Calculated properties

Ta$_3$B$_4$ (space group Immm), Ca incorporated on the Ta sublattice (CaTa) (7-fold site), 1 of 15 replaced by r2SCAN+SOC → density of states within about 0.4 eV of the Fermi level 0.218 states/eV per atom
Zr$_2$VAl$_3$ (space group R$\bar{3}$m), neutral vanadium vacancy (Vac$_\text{V}$), 24-atom simulation cell by DFT (r2SCAN) → density of states within about 0.4 eV of the Fermi level 0.808 states/eV per atom
Cu$_5$Si (space group Cm), neutral Cu vacancy (VCu) (site 1 of 5), 36-atom simulation cell by r2SCAN+D3(BJ) → density of states within about 0.4 eV of the Fermi level 0.286 states/eV per atom
WMo$_2$Ge$_3$Si$_3$ (space group Cm) by r2SCAN+D3(BJ)-ATM → density of states within about 0.4 eV of the Fermi level 0.136 states/eV per atom
LaScPd$_2$ (space group P4/mmm), neutral La-on-Pd antisite defect (LaPd), 32-atom simulation cell by optPBE-vdW → density of states within about 0.4 eV of the Fermi level 0.908 states/eV per atom
Fe$_3$Pt (space group R$\bar{3}$m), Pd incorporated on the Pt sublattice (PdPt), 1 of 8 replaced by DFT (r2SCAN) → density of states within about 0.4 eV of the Fermi level 0.580 states/eV per atom, spin polarisation near the Fermi level -51.13 %, net spin moment of the cell 73.33 μB, largest spin moment on one atom 3.032 μB
MoAl5 (space group R-3c), Pt substituting for Mo, 1 in 8 by MS-B86bl → density of states within about 0.4 eV of the Fermi level 0.302 states/eV per atom
TaSn3S4Se4 (space group Pm), Te substituting for Se (site 1 of 3), 1 in 8 by HSE06+D3(BJ) → density of states within about 0.4 eV of the Fermi level 0.189 states/eV per atom
CoCu (space group R$\bar{3}$m) by DFT (r2SCAN) → density of states within about 0.4 eV of the Fermi level 0.568 states/eV per atom, spin polarisation near the Fermi level -52.50 %, largest spin moment on one atom 1.929 μB
HfRh$_6$Si$_4$ (space group P$\bar{6}$m2), neutral Si vacancy (VSi) (9-fold site), 33-atom simulation cell by DFT-PBEsol → density of states within about 0.4 eV of the Fermi level 0.465 states/eV per atom
Nb$_4$N$_5$ (space group I4/m), P incorporated on the N sublattice (PN) (4-fold site), 20% P-doped by v2-sregTM → density of states within about 0.4 eV of the Fermi level 0.451 states/eV per atom
HfFe$_6$Ga$_6$ (space group Immm), neutral Ga vacancy (VGa) (site 3 of 3), 26-atom simulation cell by HSEsol → density of states within about 0.4 eV of the Fermi level 0.387 states/eV per atom, spin polarisation near the Fermi level -18.76 %, net spin moment of the cell 31.61 μB, largest spin moment on one atom 3.025 μB
Nb$_2$IrRh (space group P4/mmm), neutral H interstitial defect (H$_\text{i}$), 32-atom simulation cell by vdW-DF-C09 → density of states within about 0.4 eV of the Fermi level 0.797 states/eV per atom
TaCu3Zn2 (space group P4/mmm), neutral Zn vacancy, 24-atom cell by r2SCAN+SOC → density of states within about 0.4 eV of the Fermi level 0.459 states/eV per atom
W$_2$RuAl$_5$ (space group P4/mmm), Hg incorporated on the Al sublattice (HgAl) (next to 8 Al and 4 W), 1 of 20 replaced by hybrid DFT (HSE06) → density of states within about 0.4 eV of the Fermi level 0.425 states/eV per atom
ordered LaFeGe$_{0.5}$Si$_{0.5}$ (space group P4mm), Al incorporated on the Si sublattice (AlSi), 1 of 4 replaced by HISS+SOC (remark: doubtful: the cells may be in different spin or electronic states, so their differences needn't come from the stated change) → density of states within about 0.4 eV of the Fermi level 0.585 states/eV per atom
Sc6AlGaO (space group F-43m) by DFT (r2SCAN) → density of states within about 0.4 eV of the Fermi level 0.968 states/eV per atom, shear modulus (Hill average) 48.42 GPa, Young's modulus (Hill average) 122.0 GPa, energy of mixing from Sc6Ga2O and Sc6Al2O in the Fm-3m structure 0.655 meV/atom, Poisson's ratio (Hill average) 0.260, longitudinal speed of sound in a polycrystal 6.314 km/s
Sr$_3$Pd$_7$In$_2$ (space group R$\bar{3}$m) by rMS-RPBEl → density of states within about 0.4 eV of the Fermi level 0.426 states/eV per atom
Sc$_2$TaB$_2$ (space group C2/c) by r2SCAN+D3(BJ)-ATM → density of states within about 0.4 eV of the Fermi level 0.682 states/eV per atom
Ba$_6$PdAu$_2$Ag (space group R3) by r2SCAN+SOC → density of states within about 0.4 eV of the Fermi level 0.680 states/eV per atom
MnB$_2$ (space group P6/mmm), W incorporated on the Mn sublattice (WMn), 1 of 8 replaced by DFT (r2SCAN) (remark: not the ground state) → density of states within about 0.4 eV of the Fermi level 0.339 states/eV per atom, spin polarisation near the Fermi level 43.00 %, net spin moment of the cell 22.26 μB, largest spin moment on one atom 3.323 μB
NbMo3N4 (space group P3m1), C substituting for N (site 4 of 8), 4.17% C by r2SCAN+D3(BJ)-ATM+SOC → density of states within about 0.4 eV of the Fermi level 0.350 states/eV per atom
HfMn$_2$O$_3$ (space group P$\bar{6}$2c) by DFT-PBEsol → density of states within about 0.4 eV of the Fermi level 0.510 states/eV per atom, spin polarisation near the Fermi level 15.82 %, largest spin moment on one atom 3.426 μB, energy of mixing from HfO and MnO in the P-62m structure -190.6 meV/atom
SrCu$_3$Ge$_2$ (space group P6$_3$/mmc) by SOGGA → density of states within about 0.4 eV of the Fermi level 0.391 states/eV per atom